Calculated properties

r2SCAN run on Zr9S2 in I4_1/amd, #141 finished: n(Zr 4d) per atom summed over filled states = 3.1, Zr 4d-band center vs. E_F (occupied states) = -1.34 eV, n(S 3p) per atom summed over filled states = 4.4, S 3p-band center vs. E_F (occupied states) = -5.84 eV